DFT results

With HSE06, we obtain for MgLaNi2Si2 [P-3m1] a computed energy gap of 0.0 eV.
With RS-DDH, we obtain for zincblende aluminum arsenide ([001], [110] shear strain component = +1.5%) a computed energy gap of 2.0 eV. In the lab, unstrained AlAs (zincblende, F-43m) shows a band gap of 2.15 eV (298 K).
Calculations on monoclinic InB₃N₄ [Cm] with GW (G₀W₀@r2SCAN) yield a computed energy gap of 1.7 eV.
With r2SCAN, we obtain for trigonal HfSi₂C₃ [P3m1] a computed energy gap of 1.2 eV.
Calculations on monoclinic ordered Mg₀.₅Cd₀.₂₅Hg₀.₂₅Se [Pm] with HSE06 yield a computed energy gap of 1.8 eV.
With TASK, we obtain for tetragonal ordered YSc₀.₅In₀.₅N₂ [P4mm] (+2% equibiaxial strain in (001)) a computed energy gap of 1.5 eV.
Calculations on triclinic selenium monosulfide [P1] (+1.5% equibiaxial strain in (010)) with MVS yield a computed energy gap of 2.2 eV.
With PBEsol+D3(BJ), we obtain for AlN [Fm-3m] (+1% biaxial strain in the (001) plane, other dimensions held) a computed energy gap of 4.3 eV. In the lab, unstrained AlN (phase not stated) shows a band gap of 6.28 eV (5 K, direct, optical absorption).